A substitutional palladium impurity at the gold site (12-fold site) in tetragonal Au6CaGe2 [P4/mmm] (1 in 24) was studied in DFT-HSE06, where its average DOS within approximately ±0.4 eV of the Fermi level equals 0.251 states/eV per atom.
Within DFT-PBEsol, N substituting for O (next to 2 Ca and 2 Hf) in orthorhombic CaHfO3 [Pnma] (1 in 24) is found to have a calculated width of the largest electronic gap close to EF of 3.185 eV and a calculated gap between the highest occupied and lowest unoccupied levels of 0.483 eV.
A substitutional antimony impurity at the tellurium site (site 2 of 2) in triclinic BiBr4Te2 [P-1] (1 in 8) was studied in r²SCAN+D3(BJ), where its a equals 7.257 Å, its cell length b equals 7.787 Å, its c lattice constant equals 9.268 Å and its change in average atomic volume equals 1.404 %.
Ba3Pd7In2 [C2/m] was studied in DFT-PBEsol (remark: doubtful: it relaxed to a cell whose proportions differ from the given one's by over 8%), where its formation energy equals -0.59 eV per atom.
hexagonal NiSb3Ti5 [P63/mcm] was studied in DFT-r2SCAN, where its a equals 8.150 Å and its c lattice constant equals 5.427 Å.
A neutral platinum-on-palladium antisite defect in monoclinic InPdPt [C2/m] (36-atom cell) was studied in DFT-r2SCAN, where its mean radial displacement of the defect's first coordination shell (positive outward) equals 0.004 Å and its maximum host-atom displacement Δr_max equals 0.030 Å.
berndtite (S2Sn) [P-3m1] was studied in r²SCAN+rVV10, where its a equals 3.661 Å and its c lattice constant equals 5.966 Å. Measurements on it find a = 3.65, c = 5.88 Å (hexagonal).
The (10-10) facet of hexagonal Cu4Ge2Ti3 [P-62m] (5.3 Å film) was studied in r²SCAN+rVV10, where its calculated band gap equals 0.00 eV.